First-principles data

Task: estimate the transition-state theory on optB88-vdW//r2SCAN+rVV10 result for the reaction O-[C3H9Si]* + Ru(EtCp)(NC4H4) → O-Ru(NC4H4)* + [C3H9Si]EtCp (Ru(EtCp)(NC4H4) = (ethylcyclopentadienyl)(pyrrolyl)ruthenium) at a full inhibitor layer of (dimethylamino)trimethylsilane (bound by SiMe3(NMe2) + H* → SiC3H9* + C2H7N; 2.8 per nm²), less one molecule per cell, on a-SiO2 (4.1 OH/nm²) (1.45 nm² cell, gas at 10 Pa) (remark: not checked against measurements; a higher saddle may lie on the way; from a constrained structure, not a true saddle; one patch of a glass that a learned potential made; the slab has a lower form; with estimated vibrations).
Answer: log10 of the rate constant of the reaction from the adsorbed state in s⁻¹ (250 °C) -25.5

Q: What does transition-state theory on ωB97M-V//r2SCAN+rVV10 give for the reaction LaCp3 → La(C5H5)2* + C5H5* (LaCp3 = tris(cyclopentadienyl)lanthanum) on a-HfO2 (6.7 OH/nm²) (1.19 nm² cell, gas at 10 Pa) (remark: r2SCAN+rVV10 missed its lab check on sticking probabilities; one patch of a glass that a learned potential made; with estimated vibrations)?
A: The log10 of the rate constant of the reaction from the adsorbed state in s⁻¹ (250 °C) is 5.1.

Task: estimate the transition-state theory on rev-vdW-DF2//r2SCAN+rVV10 result for the reaction Ru(chd)(CO)3 → Ru(chd)(CO)2* + CO* (Ru(chd)(CO)3 = tricarbonyl(1,3-cyclohexadiene)ruthenium) at a full inhibitor layer of butanethiol (bound by BuSH → C4H9S* + ½ H2; 6.1 per nm²) on bare Cu(111) surface (1.48 nm² cell, gas at 10 Pa) (remark: not checked against measurements; a surface atom is drawn up, over an unknown barrier; from a constrained structure, not a true saddle; with estimated vibrations).
Answer: log10 of the rate constant of the reaction from the adsorbed state in s⁻¹ (250 °C) -31.4

Task: estimate the transition-state theory on HSE06-D3(BJ)//r2SCAN+rVV10 result for the reaction HfCl4 → HfCl3* + Cl* at a full inhibitor layer of aniline (bound by aniline → aniline*; 0.9 per nm²) on amorphous Al2O3 with 7.2 F per nm² (1.11 nm² cell, gas at 10 Pa) (remark: not checked against measurements; one patch of a glass that a learned potential made; the slab has a lower form; with estimated vibrations).
Answer: log10 of the rate constant of the reaction from the adsorbed state in s⁻¹ (250 °C) 10.9

Q: What does transition-state theory on r2SCAN+rVV10 give for the reaction HfCpCl3 → Hf(C5H5)Cl2* + Cl* (HfCpCl3 = trichloro(cyclopentadienyl)hafnium) at a full inhibitor layer of bis(dimethylamino)dimethylsilane (bound by SiMe2(NMe2)2 → SiC6H17N2* + ½ H2; 1.9 per nm²) on bare Ru(0001) surface (1.57 nm² cell, gas at 10 Pa) (remark: not checked against measurements; from a constrained structure, not a true saddle; the inhibitors move aside, over an unknown barrier; the top may be a constrained point on the way into the layer; with estimated vibrations)?
A: The log10 of the rate constant of the reaction from the adsorbed state in s⁻¹ (250 °C) is 1.8.

Task: estimate the transition-state theory on r2SCAN+rVV10 result for the reaction MoCp2H2 → C10H11Mo* + H* (by C-H scission; MoCp2H2 = bis(cyclopentadienyl)dihydridomolybdenum) at a full inhibitor layer of bis(dimethylamino)dimethylsilane (bound by SiMe2(NMe2)2 → SiC4H12N* + C2H6N*; 1.3 per nm²) on bare W(110) (1.48 nm² cell, gas at 10 Pa) (remark: not checked against measurements; an unconfirmed saddle; other bonds change too; the inhibitors move aside, over an unknown barrier; the top may be a constrained point on the way into the layer; with estimated vibrations).
Answer: log10 of the rate constant of the reaction from the adsorbed state in s⁻¹ (250 °C) 5.7, log10 of the reverse rate constant in s⁻¹ (250 °C) 3.9 and log10 of the reaction probability per collision (250 °C) -5.7

Task: estimate the transition-state theory on rev-vdW-DF2//r2SCAN+rVV10 result for the reaction Mo(CO)6 → Mo(CO)5* + CO* at a full inhibitor layer of hexanethiol (bound by HexSH → C6H13S* + ½ H2; 5.6 per nm²), less one molecule per cell, on TiN(100) (clean surface) (1.78 nm² cell, gas at 10 Pa) (remark: not checked against measurements; from a constrained structure, not a true saddle; with estimated vibrations).
Answer: log10 of the rate constant of the reaction from the adsorbed state in s⁻¹ (250 °C) -54.3

Task: estimate the transition-state theory on optB88-vdW//r2SCAN+rVV10 result for the reaction Mo(PhEt)* + H2 → MoH(PhEt·H)* on amorphous WO3 with 4.1 OH per nm² (a model of tungsten's native oxide), carrying the product of Mo(PhEt)2 → Mo(PhEt)* + PhEt (1.46 nm² cell, gas at 10 Pa) (remark: not checked against measurements; a higher saddle may lie on the way; a lower path may exist; one patch of a glass that a learned potential made; the precursor's own reaction is doubtful; with estimated vibrations).
Answer: log10 of the rate constant of the reaction from the adsorbed state in s⁻¹ (250 °C) 6.9